Calculated properties

Compound & Space group & Method & Fermi-level density of states [per eV per atom] \\
\hline
Sr4PdBi2Sb2 & C2/m & r2SCAN+rVV10 & 0.053 \\
KCuZrTeS2 & Cmcm & r2SCAN+rVV10 & 0.058 \\
Y2MgRu3 & P63/mmc & r2SCAN meta-GGA & 0.79 \\
La2Ga2Ge & Cmcm & r2SCAN meta-GGA & 0.39 \\
LaMgAuSn & F-43m & r2SCAN meta-GGA & 0.16 \\
Pr8CoGa3 & P63mc & r2SCAN meta-GGA & 0.28 \\
Sc3RhInGa2Ge2 & Amm2 & r2SCAN meta-GGA & 0.28 \\
Fe2Co5SiB2 & P4/mbm & r2SCAN meta-GGA & 0.27 \\